First-principles data

ωB97M-V//r²SCAN+rVV10 predicts that the reaction [C5H7O2]* + Hf(NMe2)4 → NMe2* + [C5H7O2]Hf(NMe2)3* (Hf(NMe2)4 = tetrakis(dimethylamido)hafnium) at a full inhibitor layer of acetylacetone (enol) (bound by Hacac + OH* → C5H7O2* + H2O; 3.0 per nm²) on hydroxylated m-ZrO2(-111) surface (4.5 bridging OH/nm²) (1.33 nm² cell) (remark: not checked against measurements; from a constrained structure, not a true saddle) has a TS energy relative to separated reactants of 3.15 eV and a ΔE‡ (from the adsorbed state) of 3.84 eV.
RPBE gives As substituting for Si at the (103)[010] symmetric tilt grain boundary in C11b WSi2 (one solute atom per 1.00 nm²) (remark: not checked against measurements) a solute-induced change in the work of separation per solute atom in the Rice-Wang model, lowest-energy site on either fracture surface (negative = embrittling) of -1.30 eV.
LDA gives t-phase Hf0.5Zr0.5O2 (P42/nmc) with 6.25% Er (cation-site basis) and 1.56% compensating O vacancies (O-site basis) (clamped to the polar phase's (001) plane at 0% biaxial strain, in its own lowest orientation, one quasi-random Hf15Zr15Er2O63 cell) (remark: the same calculation in r2SCAN+rVV10 missed its lab check; the tetragonal cell is distorted, and is tetragonal only on average; linear only in small fields) a mean strain-clamped static permittivity, electronic plus ionic of 35.8, a zero-frequency out-of-plane permittivity, strain-clamped, with in-plane fourfold axis of 39.8, a lowest eigenvalue of the clamped static dielectric tensor of 21.9, an intermediate principal component of the static permittivity tensor (clamped) of 36.7 and a largest principal low-frequency dielectric constant, clamped (fixed strain) of 49.0.
LAK gives the C_O substitution in the TaN(001)/amorphous SiO2/TaN(001) sandwich containing 4.0 extra O per nm² (2.3 Å from the electrode's outer plane at interface 1, at a site bonded to 1 Si + 1 Ta, 8.0×10¹³ per cm²) (remark: one site in one model; only its sign was checked against measurements) an electron barrier shift (positive for an increase in effective work function) of 0.21 eV.
r²SCAN-D4//ωB97X-D3(BJ) gives cleavage of the IrO3–O bond in gas-phase IrO4 (remark: not checked against measurements; the double hybrid and the other functionals disagree) a bond dissociation energy at 0 K of 3.01 eV.
PBEsol gives orthorhombic titanium disilicide in Fddd, no. 70 (C54 structure, axes b < a < c, in shear on (001) along [100], other stresses relaxed) (remark: the same calculation in r2SCAN missed its lab check) a theoretical shear strength at the first true-stress peak of 15.4 GPa.
PBEsol gives (Al, Ce)-codoped HfO2 in the antipolar Pbca structure (6.25% and 3.12% cation substitution, respectively, with compensating vacancies at 1.56% of O sites) (stress-free, one quasi-random Hf29Al2CeO63 cell) (remark: not checked against measurements) an energy referenced to the polar Pca21 structure of -9.0 meV per formula unit.
RPBE gives cobalt vacancy diffusion in cubic cobalt metal in Fm-3m, no. 225 (path: a nearest-neighbour hop) (remark: this method missed its lab check) a migration energy Em at ΔV/V0 = -1.5% (hydrostatic) of 0.996 eV, a migration energy Em at ΔV/V0 = +1.5% (hydrostatic) of 0.940 eV, an Em at -2% biaxial (111) in-plane strain, most favourable orientation of 0.998 eV, an Em at +2% biaxial (111) in-plane strain, most favourable orientation of 0.872 eV, a diffusion barrier for the most favourable orientation under uniaxial [100] loading, strain -1% of 0.936 eV and a diffusion barrier for the most favourable orientation under uniaxial [100] loading, strain +1% of 0.897 eV.
B2GP-PLYP-D3(BJ)//ωB97X-D3(BJ) gives gaseous TiCl(OH)2 (name: chlorodihydroxotitanium) (remark: not checked against measurements; a ground state's spin is unsure) an adiabatic electron affinity Eea of 0.58 eV and a vertical photodetachment energy of the anion of 1.18 eV.
PBE0-D3(BJ)/SMD//B3LYP-D4 gives the aqueous cleavage of the Si-N bond of Si(NH2)3-NHCH3 (a cluster model of SiCN) by HF (3 further explicit waters, etchant at 1 mol/L, associative path) (remark: this method missed its lab check; the change with temperature is unreliable; ωB97M-V's Si-N barriers are far below those from measured etch rates) a log10(k_Eyring/s⁻¹) per bond at 80 °C with 1 mol/L etchant of 9.0.
optB88-vdW//rev-vdW-DF2 gives the reaction Mo(CH3)Br3* + H* → MoBr3* + CH4* on Mo(110) (remark: the same calculation in rev-vdW-DF2 missed its lab check; the path may rise further; only an estimate, as no saddle converged; a reactant or product has no intact minimum) an activation barrier with respect to the separately adsorbed reactants of 1.06 eV.
PBEsol gives hydrogen at an interstitial site in tetragonal zirconium(IV) silicate in I41/amd, no. 141 (in the lowest form on its migration path) (remark: not checked against measurements) a lowest principal value of the elastic dipole tensor for q = +1, EF = E_VBM (positive = expansive) of -1.0 eV, a middle eigenvalue of the elastic dipole tensor, charge state +1, EF at the valence band maximum (positive for lattice expansion) of 2.2 eV and a largest elastic dipole eigenvalue at charge +1, Fermi energy at the valence-band maximum (positive if the lattice expands) of 4.8 eV.
r²SCAN on HSE06 geometries gives Cl on C's site in C in Fd-3m (charge +1, spin 1, about C2v symmetry, nucleus: C with 4 C at 1.52 to 1.54 Å, 3.65 Å from the atom with the most spin, mean of 4 alike) a spin density integrated over the atom's Voronoi cell of 0.013 electrons.
HISS gives P on Si's site next to a vacancy of O in alpha-quartz SiO2 in P3221 (net spin 1 μB at charge 0 and 0 μB at charge -1, in a metastable form at charge -1) (remark: this method missed its lab check) a (0/1-) CTL above the VBM of 7.02 eV and a (0/1-) CTL below the CBM of 1.95 eV.
ωB97M-V//ωB97X-D3(BJ) gives the gas-phase dissociation InMe3(NH3)⁺ → InMe3⁺ + NH3 (remark: not checked against measurements) a reaction energy for dissociation at 0 K of 1.21 eV.
HSE06 on r²SCAN geometries gives a Ga atom (neighbours O at 1.82, 1.83, 1.87 and 1.87 Å; nearest metal Zn at 2.95 Å; 4.27 Å from the defect) at an O vacancy (charge +1; the missing O was bonded to 1 Ga and 3 Zn; nearest metals Ga at 1.7 Å, Zn at 1.8 Å, Zn at 2.6 Å, Zn at 2.6 Å and Zn at 3.5 Å) in amorphous GaZnO_x (Ga/Zn = 1/2) (remark: not checked against measurements; a learned potential made the glass; this method's Ga and In couplings were 30 to 70% too small in two measured radicals; the isotropic part lacks core polarization; this form is never the stable one in HSE06) an isotropic component of the ⁶⁹Ga hyperfine coupling tensor of 42.1 MHz, a ⁶⁹Ga hyperfine tensor principal component with the smallest absolute value of 39.8 MHz, a principal ⁶⁹Ga hyperfine coupling constant of intermediate magnitude of 40.3 MHz and a ⁶⁹Ga HFC tensor principal value of greatest magnitude of 46.4 MHz.
HSE06 ΔSCF on r²SCAN+rVV10 geometries gives a Cl atom (in ClH4HfN2; bonded to Hf; accepting an H bond from N) of the adsorbed product of the step N-HfCl2(NH2)* + NH3 → N-HfCl(NH2)2* + HCl (earlier: HfCl4 binds at N-H and loses Cl as HCl, then NH3 replaces the grafted group's Cl with NH2, releasing HCl) on β-Si3N4(0001) with 6.0 NH2 and 6.0 NH per nm² (coverage 0.67 per nm²) (remark: not checked against measurements; the product may have lower forms) a Cl 2p3/2 core-level shift (CLS) from the line of Cl bound to Hf in gas-phase HfCl4 of -4.51 eV.
optB88-vdW//rev-vdW-DF2 gives AlH2Cl* → AlHCl* + H* on Ir(111) (remark: this method puts whole depositions too far uphill; a bond is so stretched that an adsorbate may be little more than its pieces) a reaction energy at infinite separation of the adsorbed species of 0.04 eV.
r²SCAN-D4/SMD//B3LYP-D4 gives the aqueous cleavage of the Si-Si bond of SiH(NH2)2-SiH3 (a cluster model of silicon-rich nitride) by OH⁻ (3 further explicit waters, etchant at 1 mol/L, associative path) (remark: this method missed its lab check) a Gibbs free energy of the reactant complex relative to the separated reactants at 25 °C of 27.8 kJ mol⁻¹, a relative Gibbs energy of TS1 (Si-O formation, 25 °C, separated reactants taken as zero) of 39.0 kJ mol⁻¹, a relative Gibbs energy of intermediate 1 (adduct, 25 °C, separated reactants = 0) of 13.8 kJ mol⁻¹, a Gibbs free energy ΔG at 25 °C of the second transition state, in which the Si–Si bond breaks, referenced to infinitely separated reactants of 26.5 kJ mol⁻¹, a Gibbs energy of the 2nd intermediate with respect to the infinitely separated reactants at 25 °C (bond ruptured, new group attached to the centre) of -11.8 kJ mol⁻¹ and a free energy of the H-transfer transition state TS3 relative to the isolated reactants at 25 °C of -12.5 kJ mol⁻¹.
PBE0-D3(BJ) gives the gas-phase reaction PH2(SMe) → PH2 + SMe a P-L bond length in the reactant (L = leaving ligand, bound through S) of 2.095 angstrom, a total Wiberg-Mayer bond order to the leaving ligand of 1.04, a relaxed bond stiffness (inverse compliance) of the bond being cleaved of 235 N/m, a Q_Bader(L), L = leaving ligand, reactant geometry of -0.36 e and a vertical bond dissociation energy, electronic energy only of 283 kJ mol⁻¹.
LAK gives CrB-type scandium monosilicide (r2SCAN structure, axes c < a < b) a vF (Fermi-surface average) of 5.17 ×10⁵ m/s.
RPBE on rescaled PBEsol geometries gives the (5 4 -1) facet of cubic wolfram in Im-3m, no. 229 (unreconstructed, vicinal to (110)) (remark: not checked against measurements) a specific surface energy of 3.27 J/m².
harmonic transition-state theory on optB88-vdW//rev-vdW-DF2 predicts that the dissociation step *CH2C → *CH2 + *C on the (111) facet of NiSi terminated by both Ni and Si (remark: the same calculation in rev-vdW-DF2 missed its lab check on barriers; the saddle has no imaginary mode on a rigid slab) has a 200 °C forward rate constant, log10(k/s⁻¹) of -10.2, a 300 °C forward rate constant, log10(k/s⁻¹) of -6.1 and a 400 °C forward rate constant, log10(k/s⁻¹) of -3.2.
HSE06 ΔSCF on r²SCAN+rVV10 geometries predicts that a surface Al atom (bonded to 5 O; 2.2 Å below the surface's top heavy atom) of bare amorphous Al2O3 (remark: one small patch, and a learned potential made the glass; its calibration, in a metal, may not carry over) has an Al 2p3/2 CEBE (vs. vacuum, calibrated to one measured line) of 80.34 eV.